First-principles data

[DD-RSH-CAM] Si₂CN₄ [Aea2], titanium dopant on a silicon site (remark: this charge state isn't settled): distance from the Ti atom to its nearest neighbour, N (charge +1) = 1.86 Å, displacement of the Ti atom from the lattice site (charge +1) = 0.10 Å, distance from the Ti atom to its nearest neighbour, N (charge 0) = 1.86 Å, displacement of the Ti atom from the lattice site (charge 0) = 0.10 Å, distance from the Ti atom to its nearest neighbour, N (charge -1) = 1.95 Å, displacement of the Ti atom from the lattice site (charge -1) = 0.23 Å
[B2GP-PLYP-D3(BJ)//ωB97X-D3(BJ)] the gas-phase ion-pair formation e⁻ + SiH(NHtBu) → Si(NHtBu)⁺ + H⁻ + e⁻ (remark: not checked against measurements): thermochemical threshold energy at 0 K = 8.83 eV
[RPBE//rev-vdW-DF2] the reaction CH3C(O)O* → CH3CO* + O* on Rh(111): activation barrier from the adsorbed reactant = 1.43 eV
[rev-vdW-DF2//r2SCAN+rVV10] am-HfO₂ with 6.7 F per nm² of surface, reaction Hf(NMe2)4* → Hf vacancy + Hf(NMe2)4(g) at a top Hf atom (originally bonded to 5 F and 1 O), surface unit cell of 1.19 nm² (remark: not checked against measurements; a state may be metastable; one patch of a glass that a learned potential made; the surface is metastable, as it has a lower form): desorption energy of the etch product = 3.07 eV
[r2SCAN+rVV10] Ru(EtCp)2 adsorbed on bare RuO2(110), adsorbed without dissociation, 0.85/nm² (remark: the slab's magnetism is unchecked; the slab's magnetism is probably much exaggerated): deformation energy of the surface = 0.12 eV, deformation energy of the adsorbate = 0.27 eV, interaction energy of the deformed adsorbate and surface = -2.19 eV, nonlocal dispersion term of the adsorption energy = -0.90 eV
[LDA] rutile-type TiO₂ incorporating 1 Mg on the Ti sublattice and 1 Mg in the interstices per 16 formula units, T = 0 K, single domain, strain fixed at the zero-stress geometry, most favorable configuration found, SG Cm, ideal rutile cell axes, a ≤ b (remark: the same calculation in r2SCAN+rVV10 missed its lab check; the rutile cell can't hold a distortion that may lower it; undoped rutile TiO2 comes out much too soft): permittivity between fields of ±1 MV/cm (along c) = 85.3, polarization induced by 1 MV/cm (along c) = 7.47 μC/cm², energy density stored at 1 MV/cm (along c) = 3.73 J/cm³
[RPBE-D3//r2SCAN+rVV10] CF₃COOH on α-cristobalite SiO₂(101) with 2.4 trimethylsiloxy and 2.4 OH groups per nm², coverage 0.61 per nm², reacted: C3H4O2F3 (with CH3 from the surface, on Si) (remark: not checked against measurements; one of several forms of this termination; other products may be lower): reactive adsorption energy from the gas (negative if exothermic) = -1.21 eV
[HSE06 on r2SCAN geometries] amorphous InGaZnO_x (In/Ga/Zn molar ratio 1/1/2), Ga atom (neighbours O at 1.82, 1.85 and 1.89 Å; H at 1.56 Å; nearest metal Ga at 2.97 Å; 1.56 Å from the defect) at interstitial H (charge -1; as H on metal; nearest metals Ga at 1.6 Å, Zn at 2.1 Å, Ga at 2.6 Å, Zn at 2.7 Å and Ga at 3.1 Å) (remark: such values missed their lab check; a learned potential made the glass; usually not the lowest form at this charge): quadrupole coupling C_Q of ⁷¹Ga = -16.5 MHz, field-gradient asymmetry η = 0.38
[r2SCAN+rVV10//rev-vdW-DF2] SiH₂F₂(a) → SiH₂F(a) + F(a) on the Mo(111) facet (remark: not checked against measurements): reaction energy (each species adsorbed separately) = -1.24 eV
[r²SCAN] 4H-SiC [P63mc], O on C's site next to interstitial H, 4H polytype, charge -1, C1 symmetry, atom: the defect's H, with 2 Si as neighbours: single-atom (Einstein) wavenumber (stiffest axis, with all other atoms held) = 1874 cm-1, single-atom (Einstein) wavenumber (middle axis, with all other atoms held) = 1334 cm-1, single-atom (Einstein) wavenumber (softest axis, with all other atoms held) = 1179 cm-1
[PBE0-D3(BJ)//ωB97X-D3(BJ)] gas-phase dissociation CF3COMe → CF3C(O)CH2 + H, parent molecule: 1,1,1-trifluoroacetone (remark: not checked against measurements): bond dissociation energy at 0 K = 3.91 eV
[transition-state theory on HSE06-D3(BJ)//r2SCAN+rVV10] Cu₂O(100) with 5.6 bridging OH per 100 Å² (model for the native oxide on copper), reaction [C2H5O]* + Ru(EtCp)2 → EtCp* + [C2H5O]Ru(EtCp) (Ru(EtCp)2 = bis(ethylcyclopentadienyl)ruthenium) at a full inhibitor layer of ethanol (bound by EtOH + OH* → C2H5O* + H2O; 5.6 per nm²), 1.43 nm² periodic slab, gas held at 10 Pa (remark: not checked against measurements; from a constrained structure, not a true saddle; the final products' energy is unknown; with estimated vibrations): log10 of the net rate per site in s⁻¹, ignoring competing reactions (150 °C) = -66.9, log10 of the net rate per site in s⁻¹, ignoring competing reactions (250 °C) = -54.2, log10 of the net rate per site in s⁻¹, ignoring competing reactions (350 °C) = -45.6
[r²SCAN] N_O in amorphous In-Ga-Zn-O (In:Ga:Zn = 3:1:2), mean value over the sites (remark: a learned potential made the glass; not checked against measurements, and a related check on crystals missed; a single hole may be bound too weakly): effective correlation energy U = 0.24 eV
[scalar-relativistic r2SCAN] an isolated pair of neutral K and Tl atoms, lowest electronic state found: highest occupied orbital energy (1.3 Å apart) = -3.57 eV, highest occupied orbital energy (1.4 Å apart) = -3.42 eV, highest occupied orbital energy (1.5 Å apart) = -3.28 eV, highest occupied orbital energy (1.6 Å apart) = -3.15 eV, highest occupied orbital energy (1.8 Å apart) = -2.95 eV, highest occupied orbital energy (2 Å apart) = -2.82 eV
[rev-vdW-DF2] adsorbate-free TiN(100), ordered monolayer of the alkyne C6H10 (R-C≡CH → RCC* + ½ H2, R = butyl), grafting density 3.2 molecules/nm², 2 per simulation cell (remark: this kind of calculation missed its lab check; such changes were mostly too negative): change in work function on coating = 0.73 eV
[r²SCAN] tetragonal (P42/nmc) ZrO2 with Nb on 12.5% of the cation sites and N on 6.25% of the anion sites, stress-free, one quasi-random Zr28Nb4O60N4 cell (remark: the same calculation in r2SCAN+rVV10 missed its lab check; the tetragonal cell is distorted, and is tetragonal only on average): mean static permittivity (at fixed strain) = 44.4, lowest principal static permittivity (at fixed strain) = 19.3, middle principal static permittivity (at fixed strain) = 54.4, highest principal static permittivity (at fixed strain) = 59.5
[r2SCAN+rVV10//rev-vdW-DF2] Ni(PF₃)₄ adsorbed on the (010) surface of NiSi with mixed Ni/Si termination (lattice parameters b < a < c) (remark: the same calculation in rev-vdW-DF2 missed its lab check on binding energies; the surface itself rearranges): harmonic free energy of adsorption at 10 Pa (200 °C) = 0.81 eV, harmonic free energy of adsorption at 10 Pa (300 °C) = 1.08 eV, harmonic free energy of adsorption at 10 Pa (400 °C) = 1.35 eV
[rev-vdW-DF2] SiClI₃_ads → SiI₃_ads + Cl_ads on silicon-terminated tetragonal WSi₂(112): Cl-Si distance in the transition state (breaking bond) = 3.05 Å, magnitude of the transition state's imaginary frequency (rigid slab) = 31 cm-1, net Bader charge on the adsorbate in the transition state = -1.08 e, zero-point correction to the forward barrier = -0.01 eV
[HSE06] Y₂Al [Pnma], after r2SCAN structural relaxation, unit cell with b < a < c: ballistic conductance per area (across the (001) plane) = 0.301 ×10¹⁵ S/m², ballistic conductance per area (across the (100) plane) = 0.310 ×10¹⁵ S/m², ballistic conductance per area (across the (010) plane) = 0.244 ×10¹⁵ S/m², ballistic conductance per area (across the (110) plane) = 0.281 ×10¹⁵ S/m², ballistic conductance per area (across the (101) plane) = 0.293 ×10¹⁵ S/m², ballistic conductance per area (across the (011) plane) = 0.267 ×10¹⁵ S/m²
[r²SCAN] amorphous InGaZnO4, In atom (bonded to 6 O at 2.09 to 2.60 Å), defect-free, quenched sample 2 (remark: such values missed their lab check, which had only other elements; a learned potential made the glass): quadrupole coupling C_Q of ¹¹⁵In = 124 MHz, field-gradient asymmetry η = 0.40
[r²SCAN] IrAl [Pm-3m], N trapped at a vacancy of Al (remark: not checked against measurements; the real crystal is probably full of vacancies, unlike this ideal one): log10 of the vacancies per host atom needed to trap half of the N (100 °C) = -2.5, log10 of the vacancies per host atom needed to trap half of the N (400 °C) = -1.5, log10 of the vacancies per host atom needed to trap half of the N (800 °C) = -1.0
[r2SCAN+rVV10] clean ruthenium (0001) surface, bis(ethylcyclopentadienyl)ruthenium adsorbed on a full inhibitor layer of (dimethylamino)trimethylsilane (bound by SiMe3(NMe2) → SiC5H14N* + ½ H2; 1.9 per nm²), less one molecule per cell,, 1.57 nm² surface unit cell (remark: not checked against measurements): molecular adsorption energy (negative if bound) = -0.91 eV
[r2SCAN (VASP)] Ag [Fm3̄m], Pd_Ag at the (111) intrinsic stacking fault (remark: this method missed its lab check): change in the fault energy per 1% of sites (estimated for a dilute random solution) = 1.0 mJ/m²
[HSE06 + Boltzmann transport with a constant mean free path] SrNi₃Ge₂ [P6₃/mmc], DFT-r2SCAN optimised crystal structure (remark: not checked against measurements): transverse orbital magnetoresistance Δρ/ρ (averaged over three axes, with field times mean free path at 100 T nm) = 2.3 %, transverse orbital magnetoresistance Δρ/ρ (averaged over three axes, with field times mean free path at 1000 T nm) = 46 %, longitudinal orbital magnetoresistance Δρ/ρ (averaged over three axes, with field times mean free path at 100 T nm) = 1.5 %, longitudinal orbital magnetoresistance Δρ/ρ (averaged over three axes, with field times mean free path at 1000 T nm) = 10 %
[transition-state theory on ωB97M-V//PBE0-D3(BJ)] gas-phase reaction Zr(vinyl)Cl3 → ZrHCl3 + C2H2 (remark: not checked against measurements; the saddle lies below the separated products): log10 of the high-pressure rate constant in s⁻¹ (200 °C) = -5.6, log10 of the high-pressure rate constant in s⁻¹ (300 °C) = -2.3, log10 of the high-pressure rate constant in s⁻¹ (400 °C) = 0.1
[LDA] 5-layer stack of WS2 in AbA BcB CaC BcB CbC stacking, stacking order: bottom → top, anions: uppercase (remark: not checked against measurements; the LDA lacks long-range dispersion): interlayer binding energy (per interface) = 12.24 meV/Å²
[LAK] MoZn₇ [Fm3̄m], DFT-r2SCAN optimised crystal structure: mean Fermi velocity = 7.21 ×10⁵ m/s
[ωB97X-D3(BJ)] gaseous CH2FBr⁻, doublet, in loosely held pieces, anion of: bromofluoromethane: zero-point energy = 0.692 eV, lowest harmonic wavenumber = 46 cm-1, highest harmonic wavenumber = 3276 cm-1
[ωB97M-V//ωB97X-D3(BJ)] gas-phase ion-pair formation e⁻ + Li(Me-amd) → Li⁺ + Me-amd⁻ + e⁻, Me-amd: N,N'-dimethylacetamidinato (remark: not checked against measurements): thermochemical threshold energy at 0 K = 7.47 eV
[r2SCAN+rVV10//PBE0-D3(BJ)] gas-phase reaction SiCl3CH3 → CH3 + SiCl3 (remark: not checked against measurements): reaction enthalpy at 298 K = 362.6 kJ/mol
[r²SCAN] amorphous In-Ga-Zn oxide (In:Ga:Zn = 4:2:3), O atom (bonded to 3 In and 1 Zn; 3.50 Å from the defect) at interstitial H (charge -1; as H on metal; nearest metals In at 1.8 Å, Zn at 2.3 Å, In at 2.8 Å, Zn at 3.0 Å and Zn at 3.1 Å) (remark: such values missed their lab check; a learned potential made the glass; usually not the lowest form at this charge; the sign means little, as η is near 1): quadrupole coupling C_Q of ¹⁷O = -2.90 MHz, field-gradient asymmetry η = 0.92
[LDA on r2SCAN+rVV10 geometries] N in place of O at the 180° domain wall on (010) in polar orthorhombic (Pca21) Hf0.5Zr0.5O2, with the tetragonal pattern kept and the polar layers in register, cations ordered in planes that alternate along c, charge -1, defect at (0.25, 0.75, 0.25) of the non-polar parent's cell, 3-fold O site, one defect per 53 Å² of wall (remark: not checked against measurements; uncorrected for its images' field, which can attract the wall): size of its energy difference between the two domains = 0.022 eV